C₃H₅N₃O₈ (Cmc2₁, orthorhombic) by HISS → computed minimum direct band gap 6.350 eV
LaScH₂I₄ (C2/m, monoclinic) by HSE06+D3(BJ) → computed minimum direct band gap 3.289 eV, hole effective mass m_h* harmonically averaged over directions 1.343 m_0
ordered W₀.₅Mo₀.₅AsBr (P3m1, trigonal), (0001) biaxial strain, ε_∥ = +2%, ε_⊥ = 0 by HSE06+D3(BJ) → computed minimum direct band gap 1.474 eV
Hf₂ZrSnO₈ (P4̄2m, tetragonal) by DD-PBE0 → computed minimum direct band gap 5.907 eV, median photon energy of the optical transitions 10.54 eV
SnCN2 (P63/mmc) by HSE06 hybrid DFT (remark: doubtful) → computed minimum direct band gap 2.206 eV
In4Ga2P5As (P3m1) by evGW@r2SCAN → computed minimum direct band gap 1.048 eV
beta-PbO2 (P42/mnm) by HSE12s (remark: doubtful: the gap is so narrow that the bands may be crossed or inverted) → computed minimum direct band gap 0.439 eV
C₁₀H₈N₂ (P2₁/c, monoclinic), ε_[001] = +3%, uniaxial by vdW-DF3-opt1 → computed minimum direct band gap 3.196 eV
Ba3SrO4 (Amm2) by HSE06 hybrid DFT → computed minimum direct band gap 3.305 eV, hole effective mass m_h* harmonically averaged over directions 1.923 m_0
BaSb₃ (P2₁/c, monoclinic) by HSE06 hybrid DFT → computed minimum direct band gap 1.133 eV
LiSc2BiO6 (R3), -2.25% biaxial strain in the (0001) plane by HISS → computed minimum direct band gap 4.932 eV, hole effective mass m_h* harmonically averaged over directions 1.747 m_0
CsClF₆ (R3̄, rhombohedral) by MVS → computed minimum direct band gap 4.054 eV
Ag₃Ga₂AlSeS₅ (P1, triclinic) by r2SCAN meta-GGA → computed minimum direct band gap 1.722 eV
ordered PdSe₀.₅S₁.₅ (P2₁, monoclinic), (001) biaxial strain, ε_∥ = -2.4%, ε_⊥ = 0 by OFR2 (remark: doubtful: the gap is so narrow that the bands may be crossed or inverted) → computed minimum direct band gap 0.862 eV
Sn₃Pb₃STe₅ (Cm, monoclinic), ε_biax = -0.8% in the (001) plane by DFT (PBEsol) (remark: doubtful: the gap is so narrow that the bands may be crossed or inverted) → computed minimum direct band gap 0.168 eV
SrTiPb₂O₆ (F4̄3m, cubic) by PBEsol+U → computed minimum direct band gap 1.773 eV
BaLaNO (Pca2₁, orthorhombic) by HSE06 hybrid DFT → computed minimum direct band gap 2.134 eV
Sr3AsClBr2 (P4/mmm) by revPBE0 → computed minimum direct band gap 3.093 eV
orthorhombic lanthanum indium oxide, ε_biax = +2.4% in the (001) plane by HSE06@PBE → computed minimum direct band gap 4.021 eV
CaPb₂Te₃ (Immm, orthorhombic), [010] axis strained by +1%, remaining dimensions unchanged by HSE06 hybrid DFT → computed minimum direct band gap 1.880 eV
MgCd₂SSe₂ (P3m1, trigonal) by GW (G0W0 from HSE06) → computed minimum direct band gap 2.064 eV
Hf₂CN₄ (P3̄m1, trigonal), ε_biax = +2% in the (0001) plane by r2SCAN meta-GGA → computed minimum direct band gap 2.875 eV
Pb₂CdSTe₂ (I4/mmm, tetragonal) by AM05 (remark: doubtful: the gap is so narrow that the bands may be crossed or inverted) → computed minimum direct band gap 0.973 eV
Cs₂BaPb₂Te₄ (C2/m, monoclinic) by revTPSS → computed minimum direct band gap 1.011 eV